Simulation summary

Compound & System & Theory & Remark & Spacing between the facing atomic planes of layers 1 and 2 (from the bottom) [Å] & Spacing between the facing atomic planes of layers 2 and 3 (from the bottom) [Å] & Spacing between the facing atomic planes of layers 3 and 4 (from the bottom) [Å] & Spacing between the facing atomic planes of layers 4 and 5 (from the bottom) [Å] \\
\hline
5-layer stack of BN in Ab Bc Ab Ba Ab stacking & stacking written from the bottom layer up, anion sites capitalized & DFT-LDA & not checked against measurements & 3.226 & 3.227 & 3.247 & 3.247 \\